Mg4Nb2O9 in P-3c1 / r2SCAN+rVV10 / shear modulus: 82 GPa / Young's modulus: 210 GPa
Al2BeCu2S6Se4Zn5 in C222, wavelength: 561 / HSE06 with independent particles, at long wavelengths / long-wave refractive index by independent particles on HSE06's bands: 2.32 / long-wave birefringence by independent particles on HSE06's bands: 0.014
Li2TbTe4Y in C2/m / r2SCAN+rVV10 / volume: 28.5 Å³/atom
CsLu2N5Zr2 in R-3m / DFT (r2SCAN) / formation energy: -1.69 eV/atom
BO4Pa in I4_1/amd / hybrid DFT (HSE06) / computed band gap: 4.41 eV
As3BiSr3 in P2_13 / r2SCAN+rVV10 / formation energy: -1.11 eV/atom
Os2SeTe3(102) surface in P2_1 / DFT (r2SCAN) / surface energy: 1.06 J/m2
CoMnO4 in Pmc21 / r2SCAN+U+rVV10 / largest atomic moment: 2.67 μB / magnetisation: 0.76 T / lead of parallel spins over the best other order: 1 meV per magnetic atom
C2OZr4(101) surface in C2/m / DFT (r2SCAN) / work function: 2.88 eV
rutile germania in P4_2/mnm, start: HSE06 / G₀W₀@HSE06 (with r2SCAN's spin-orbit coupling added) / least direct gap by G0W0 from HSE06 with spin-orbit coupling: 4.83 eV / excess of the least direct gap over the band gap by G0W0 from HSE06 with spin-orbit coupling: 0.00 eV
Ba4H6Lu3NaO6 in R-3 / DFT (r2SCAN) / electronic permittivity by r2SCAN: 3.95
BaNdAlO4 in P212121 / DFT (r2SCAN) / volume: 14.4 Å³/atom
In4Ga2SbAs5 in Pmm2 / DFT (r2SCAN) / shear modulus: 32 GPa / Young's modulus: 81 GPa
trirutile zinc antimonate / DFT (r2SCAN) / density: 6.60 g/cm³ / energy above competing phases: -117 meV/atom / cohesive energy: 4.23 eV/atom [measured: density = 6.75 g/cm³ (tetragonal, C4 type)]
Ag3VTe4 in P-43m / r2SCAN+rVV10 / volume: 31.6 Å³/atom
F6RbRe in R-3 / DFT (r2SCAN) / volume: 16.0 Å³/atom
Ce3Ni3Sb4 in I-43d / r2SCAN+rVV10 / density: 8.52 g/cm³ / energy above competing phases: -52 meV/atom / cohesive energy: 4.84 eV/atom
Ba14Ag13ZnSiSb13 in P-6 / HSEsol / density: 6.51 g/cm³ / energy above competing phases: 13 meV/atom
O50Si24 in R3m / hybrid DFT (HSE06) / computed band gap: 5.23 eV
Hf5BN3 in R3m / DFT (r2SCAN) / density: 13.02 g/cm³ / energy above competing phases: 117 meV/atom / cohesive energy: 7.22 eV/atom / states at Fermi level: 0.45 per eV per atom
Pb2Zr(101) surface in I4/mcm / DFT (r2SCAN) / work function: 3.91 eV
AgGaK3Mg4S9Se3Y3 in P1, P replacing S (P_S) / r2SCAN, against HSE06's band edges / defect's donor level, below the conduction-band bottom: 2.61 eV / defect's acceptor level, above the valence-band top: 0.83 eV / defect's deepest level, from the nearer band edge: 0.83 eV
Ba2H4Pd(001) surface in Pnma / r2SCAN+rVV10 / surface energy: 0.60 J/m2
TiMoC in P4/nmm / DFT (r2SCAN) / computed band gap: 0.00 eV